Calculated properties

- stannite silver zinc tin sulfide: hybrid DFT (HSE06) calculated direct band gap 1.34 eV
- LaTiSbO₆ (P312): DFT (r2SCAN) formation enthalpy -2.84 eV atom⁻¹
- PdCr₂O₆ (Pnnm): DFT (r2SCAN) net magnetization 0.00 μB per atom
- Co₄Ga₃Ge (P4/mmm): DFT (r2SCAN) calculated density 9.16 g/cc, signed distance to the hull of all other phases (positive above) 52 meV per atom, atomization energy per atom 4.03 eV atom⁻¹, electronic density of states at the Fermi level N(E_F) 0.34 per eV per atom
- Ba7CaTa32O88 (P312): DFT (r2SCAN) volume 13.4 A^3/atom
- K3Ta(O2)4 (I-42m), (213) surface: DFT (r2SCAN) (remark: may be polar) surface energy 0.45 J/m²
- Sc₃AsS (Pnma): DFT (PBEsol) bulk elastic modulus 100 GPa
- zinc-blende indium arsenide (F-43m): r²SCAN+rVV10 lowest antisite pair formation energy 2.57 eV
- Ag₃BO₃ (silver orthoborate) (R-3c): DFT (r2SCAN) bulk elastic modulus 79 GPa
- YFe4Ge2 (Pnnm), no spin: DFT (r2SCAN) formation enthalpy 0.08 eV atom⁻¹
- ordered ZnSe₀.₂S₀.₈ (I-4m2): hybrid DFT (HSE06) calculated direct band gap 3.05 eV
- Ca₂Mg₇ (R-3m), (10-11) surface: DFT (r2SCAN) surface energy 0.73 J/m²
- rutile SnO2 (P42/mnm), interstitial Fe: r²SCAN, against HSE06's band edges ionisation energy of the defect's deepest level with respect to the closer band edge 1.24 eV
- CaBi₂O₆ (P-31m), temperature: 300, carriers: electrons, doping: 19: r²SCAN's bands with HSE06's correction to the gap (with spin-orbit coupling) calculated E_gap with SO coupling 2.85 eV
- La₃₁Cr (Pm-3m): DFT (r2SCAN) largest atomic magnetic moment 4.56 μ_B, magnetization 0.00 T, spin polarization ratio at the Fermi energy (absolute value) 0.00 %, energy change from FM to the most stable non-FM ordering -474 meV per magnetic atom
- Sr₃Ge₂B₆O₁₆ (P-1): r²SCAN+rVV10 calculated density 4.16 g/cc, signed distance to the hull of all other phases (positive above) -1 meV per atom, atomization energy per atom 6.31 eV atom⁻¹
- Ag₁₂HgS₆ (R-3): r²SCAN+rVV10 bulk elastic modulus 56 GPa
- TmMoO₄F (P2₁/c): hybrid DFT (HSE06) (remark: 4f moments left out) net magnetization 0.00 μB per atom
- Pt₃CuAl (Cmcm): DFT (r2SCAN) bulk elastic modulus 226 GPa
- HfTiC2 (R-3m): DFT (PBEsol) net magnetization 0.00 μB per atom
- TaCu₂ (P6₃/mmc): DFT (r2SCAN) formation enthalpy 0.07 eV atom⁻¹
- Re₃Pd (P6₃/mmc), (10-10) surface: DFT (r2SCAN) vacuum work function 4.78 eV
- Y8Ni8CuBi7 (F-43m): DFT (r2SCAN) formation enthalpy -0.63 eV atom⁻¹
- Ca₇SnN₆ (Ibam), substitutional vanadium impurity at the tin site: a hydrogen-like model (on r²SCAN's band mass) (remark: a hydrogen-like estimate) donor ionisation energy (E_C − E_D) 0.01 eV, ionisation energy of the defect's deepest level with respect to the closer band edge 0.01 eV
- Hf₅ZnSb₃ (P6₃/mcm), (0001) surface: DFT (r2SCAN) surface energy 1.55 J/m²
- AgCd₁₅Be₈O₂₄ (P1): DFT (r2SCAN) volume 12.0 A^3/atom
- Zn2GeO4 (Pnma): hybrid DFT (HSE06) calculated bandgap 4.05 eV [expt.: Zn2GeO4 (R-3): band gap = 4.68 eV]
- In6IrO12 (R-3): DFT (r2SCAN) largest atomic magnetic moment 1.14 μ_B, magnetization 0.00 T, energy change from FM to the most stable non-FM ordering -5 meV per magnetic atom
- RbPbBr₃ (rubidium lead bromide) (Pnma): r²SCAN+rVV10 volume 34.6 A^3/atom
- TbSeI (Pmmn): rev-vdW-DF2 calculated density 5.76 g/cc, signed distance to the hull of all other phases (positive above) 12 meV per atom
- orthorhombic BaZn₂As₂, substitutional lanthanum impurity at the zinc site (La_Zn): a hydrogen-like model (on r²SCAN's band mass) (remark: a hydrogen-like estimate) deepest defect level from the nearest band edge (HSE06) 0.01 eV, lanthanum donor binding energy below the conduction band edge with the HSE06 hybrid functional 0.01 eV
- TiMoRe₂ (Fm-3m), (331) surface: r²SCAN+rVV10 surface energy 3.86 J/m²